a-InGaZnO₄ at a low density of 5.53 g/cm³, O atom (bonded to 4 In; 3.42 Å from the defect) at an O vacancy holding two H (charge +2; as one H on metal and a hydroxyl; the missing O was bonded to 2 In and 2 Zn; nearest metals In at 1.9 Å, In at 2.1 Å, Zn at 2.4 Å, Zn at 3.1 Å and Ga at 3.6 Å) by r2SCAN (remark: not checked against measurements; a learned potential made the glass; without the cell's charged background, about 0.2 eV higher per unit of positive charge; with the core hole its sign may differ) -> initial-state ΔBE(O 1s) vs. the O mean in the defect-free film 0.24 eV, O 1s binding energy shift without final-state effects, relative to the same atom in the absence of the defect 0.46 eV